DFT results

Within PET-OMAD-S+D3(BJ) (machine-learned potential), ordered SnS0.75Se1.25 [Cm, No. 8] (biaxially strained by -1.5% in the (010) plane) is found to have a strain energy per atom of 2.652 meV per atom and a mean in-plane normal stress in the tension-positive convention of -1.294 GPa.

zincblende cadmium(II) telluride [F-43m, No. 216] (biaxially strained by +1% in the (111) plane) was studied in PET-MAD-S 1.6+D3(BJ) (machine-learned potential), where its strain energy per atom equals 1.323 meV per atom and its mean in-plane normal stress in the tension-positive convention equals 0.613 GPa.

Within PET-OMAD-S (machine-learned potential), Ruddlesden-Popper Sr2SnO4 [I4/mmm] (+2% biaxial strain in the (100) plane) is found to have a strain energy per atom of 9.492 meV per atom and a mean in-plane normal stress in the tension-positive convention of 4.957 GPa.

15R-zinc(II) sulfide (+1% uniaxial deformation along [1-100]) was studied in SevenNet-0 (machine-learned potential), where its strain energy per atom equals 0.540 meV per atom and its longitudinal stress in uniaxial tension (+) or compression (−) equals 0.857 GPa.

ordered In0.25Ga0.5Al0.25As [Pm, No. 6] (+1.6% uniaxial deformation along [010]) was studied in PET-MAD-S 1.6 (machine-learned potential), where its strain energy per atom equals 1.854 meV per atom and its longitudinal stress in uniaxial tension (+) or compression (−) equals 1.498 GPa.

CoNi2Cu2 [R-3m, No. 166] (biaxially strained by -1% in the (0001) plane) was studied in EAM (force field), where its strain energy per atom equals 2.433 meV per atom and its mean in-plane normal stress in the tension-positive convention equals -3.522 GPa.

Within PBE, a 2D sheet of Zr2HfSnTe8 (biaxial in-plane strain ε = -1.6%) is found to have a strain energy per atom of 4.295 meV per atom and an average in-plane stress σ2D (+ tensile, − compressive) of -0.927 N/m.

Within MACE-MPA-0 (machine-learned potential), La2Bi [I4/mmm] (+2.25% biaxial strain in the (001) plane, other dimensions held) is found to have a strain energy per atom of 10.76 meV per atom and a mean in-plane normal stress in the tension-positive convention of 2.077 GPa.